| Compound | Space group | Case | Theory | Remark | Result |
|---|---|---|---|---|---|
| Au3Cr | Pm-3m | +2% (001) biaxial strain, out-of-plane dimension fixed | PBEsol | - | orbital moment of the most magnetic element -0.036 Bohr magnetons; strain-induced change in total energy 12.15 meV/atom; average in-plane stress (tensile positive) 5.784 GPa |
| B2 CoFe | Pm-3m | -0.8% uniaxial strain along [001] | PBEsol | - | orbital moment of the most magnetic element 0.054 Bohr magnetons; strain-induced change in total energy 0.435 meV/atom; longitudinal stress in uniaxial tension (+) or compression (−) -1.414 GPa |
| TiMnCoGa | F-43m | -2.4% biaxial strain in the (001) plane, other dimensions held | PBEsol | - | orbital moment of the most magnetic element 0.041 Bohr magnetons; strain-induced change in total energy 21.23 meV/atom; average in-plane stress (tensile positive) -12.27 GPa |
| VMnIrRh | Pmmm | - | r2SCAN | doubtful | orbital moment of the most magnetic element 0.026 Bohr magnetons; Poisson's ratio (Voigt–Reuss–Hill average) 0.280; isotropic aggregate V_P 5.358 km/s; polycrystalline shear wave velocity 2.964 km/s; Debye temperature from elastic constants 412.1 K |
| MnFeCoNi | I-4m2 | at 6 GPa | PBEsol | - | orbital moment of the most magnetic element 0.042 Bohr magnetons |
| TaRhCoZn | F-43m | - | PBEsol | - | orbital moment of the most magnetic element 0.018 Bohr magnetons |
| CoNi7 | P-6m2 | - | LDA | - | orbital moment of the most magnetic element 0.082 Bohr magnetons; Poisson's ratio (Voigt–Reuss–Hill average) 0.330; isotropic aggregate V_P 6.306 km/s; polycrystalline shear wave velocity 3.177 km/s; Debye temperature from elastic constants 491.2 K |
| Ni3Co | I4/mmm | - | PBEsol | - | orbital moment of the most magnetic element 0.078 Bohr magnetons |
| ZnCu2CrN | P4/mmm | -4.5% (001) biaxial strain, out-of-plane dimension fixed | r2SCAN | doubtful | orbital moment of the most magnetic element -0.015 Bohr magnetons; strain-induced change in total energy 58.33 meV/atom; average in-plane stress (tensile positive) -19.86 GPa |
| NiCo4RhPt2 | P4/mmm | - | rVV10 | - | orbital moment of the most magnetic element 0.104 Bohr magnetons; Poisson's ratio (Voigt–Reuss–Hill average) 0.291; isotropic aggregate V_P 5.183 km/s; polycrystalline shear wave velocity 2.814 km/s; Debye temperature from elastic constants 397.4 K |
| Ru2CoSb | Fm-3m | biaxial ε_∥ = +3%, (111) plane | PBEsol | - | orbital moment of the most magnetic element 0.154 Bohr magnetons; strain-induced change in total energy 29.61 meV/atom; average in-plane stress (tensile positive) 10.94 GPa |
| triiron aluminide | Fm-3m | biaxial ε_∥ = -2%, (111) plane | r2SCAN | doubtful | orbital moment of the most magnetic element 0.051 Bohr magnetons; strain-induced change in total energy 9.295 meV/atom; average in-plane stress (tensile positive) -6.738 GPa |